Simulation summary

crystal; space group; case; method; remark; result
C; Fd-3m; Mg on C's site next to Sn on C's site, charge +2, spin 1, about C3v symmetry, nucleus: Mg with 9 C at 1.82 to 2.05 Å and 1 Sn at 2.25 Å, part of the defect, 3.73 Å from the atom with the most spin; r²SCAN on HSE06 geometries; "probably depends on the cell's size; the isotropic part lacks core polarization"; "isotropic ²⁵Mg hyperfine coupling a 0.78 MHz; axial ²⁵Mg hyperfine coupling b (A∥ = a + 2b) 0.49 MHz"
ZB AlN containing 16.7% magnesium and 16.7% tin (cation basis); -; stress-free, one quasi-random Al32Mg8Sn8N48 cell; r²SCAN+rVV10; -; "effective coordination number of Al 3.9; mean bond length of Al 1.900 Å; effective coordination number of Sn 4.0; mean bond length of Sn 2.055 Å; effective coordination number of Mg 4.0; mean bond length of Mg 2.055 Å"
amorphous In-Ga oxide (In:Ga = 1:1); -; "In atom (bonded to 5 O and 1 H; to 5 O without the defect; 2.12 Å from the defect) at interstitial H (charge -1; as H on metal; nearest metals In at 1.8 Å, In at 2.1 Å, In at 3.1 Å, Ga at 3.3 Å and Ga at 3.3 Å)"; r2SCAN; "not checked against measurements; a learned potential made the glass; usually not the lowest form at this charge; includes a lasting rearrangement of the glass; without the cell's charged background, about 0.2 eV higher per unit of positive charge; with the core hole its sign may differ"; "initial-state In 1s binding-energy shift (relative to its element's mean in the defect-free film) -0.07 eV; initial-state In 1s binding-energy shift (relative to the same atom without the defect) 0.06 eV"
hydroxylated α-cristobalite SiO2(101) (single silanols, 4.9 OH/nm²); -; "band of the symmetric Hf-N stretch of N bonded to two C and Hf (mixed with the rock of CH3 bonded to N; symmetric N-C stretch of CH3 bonded to N; one mode per cell) at the reacting site after the step Zn-O-H* + Hf(NMe2)4 → Zn-O-Hf(NMe2)3* + HNMe2 (earlier: ZnMe2 binds at O-H and loses Me as CH4, then H2O replaces the grafted group's Me with OH, releasing CH4), 1.6 nm² cell"; rev-vdW-DF2; the product may have lower forms; mean length of the stretching bonds 2.044 Å
clean GaN(10-10) slab; -; reacted Si2Cl6 (split into Cl4Si2 (on Ga and N) and 2 × Cl (on Ga)), coverage 1.01 per nm²; r²SCAN on r²SCAN+rVV10 geometries; other products may be lower; shift of the vacuum level by the adsorbate (relative to the adsorbate-free surface) 0.26 eV
polar Pca2₁ Hf0.5Zr0.5O2 with cation-site Al and anion-site H fractions of 3.12% and 1.56% respectively; -; stress-free, one quasi-random Zr16Hf15AlO63H cell, uniform polarization reversal with the polar and spacer layers swapping roles; HSE06 on r²SCAN+rVV10 geometries; "not checked against measurements; may be too low, as this method's own top may lie elsewhere; another path to the same state is lower"; switching barrier 56.6 meV per formula unit
anatase TiO2 co-doped with 1 Lu and 1 Ta on Ti sites per 16 formula units; -; lowest arrangement found, stress-free, space group Pm; r²SCAN+rVV10; not checked against measurements; "effective coordination number of Lu 5.8; largest displacement of Lu from its ideal site 0.01 Å; mean bond length of Ta 1.961 Å; shortest bond of Ta 1.898 Å; effective coordination number of Ta 5.8; largest displacement of Ta from its ideal site 0.06 Å"
parallel bilayer of H-WTe2 on PtS2 in AbC AbA stacking; -; sites lettered from the bottom, anions in capitals, strained to a common lattice; optB86b-vdW; not checked against measurements; "valence band maximum relative to the vacuum above -4.866 eV; conduction band minimum relative to the vacuum above -4.314 eV"
β-Ga2O3; -; substitutional Al on the Ga site neighboring substitutional Li on the Ga site, charge -1, spin 1/2, on the Ga site with 4 O at a mean 1.84 Å and the Ga site with 6 O at a mean 2.00 Å, about C1 symmetry, nucleus: O with 2 Ga at 1.78 to 1.84 Å and 1 Li at 1.83 Å, 2.94 Å from the atom with the most spin; r²SCAN on HSE06 geometries; -; "quadrupole coupling eQVzz/h of ¹⁷O -5.48 MHz; net spin on the atom (in its Voronoi cell) 0.048 electrons"
TaN(001)/a-HfO2/TaN(001) stack with 4.8 extra O atoms per nm²; -; "added O atom (bonded to 1 Hf at 2.07 Å and 4 Ta at 2.16 to 2.64 Å; 0.9 Å outside the electrode's outer plane) at O on N's site (0.9 Å outside the electrode's outer plane) in a stack"; r²SCAN ΔSCF; "atoms' shifts narrowly missed their lab check; one small model of the interface; the stack has a lower, rebuilt form; the shift's zero is unsure by a few tenths of an eV"; core-level O 1s binding-energy shift (relative to the mean line 3 to 5.5 Å from the metal in the amorphous HfO2 without the defect) 0.03 eV
nucleophilic cleavage by F⁻ of the Si–N bond in the Si(OH)3-NHSiH3 cluster model of Si3N4 in aqueous media; -; 2 further explicit waters, etchant at 1 mol/L, associative path; ωB97M-V/C-PCM//B3LYP-D4; "this method missed its lab check; ωB97M-V's Si-N barriers are far below those from measured etch rates"; "Gibbs energy barrier at 25 °C (largest rise from the reactants or any minimum reached first) 57.4 kJ/mol; log10 of the Eyring rate per bond in s⁻¹ (25 °C, 1 mol/L of etchant) 2.7"
reaction Rh(acac)(CO)2* → Rh(CH3C(O)CHC(CH2)O)(CO)2* + H* on Rh(211) precovered with 1.7 acac per nm²; -; 1.78 nm² cell, acac: acetylacetonate; optB88-vdW//rev-vdW-DF2; "the same calculation in rev-vdW-DF2 missed its lab check on clean surfaces' barriers; it binds differently on the clean surface"; energy of the transition state less that on the clean surface, both relative to the gas 1.32 eV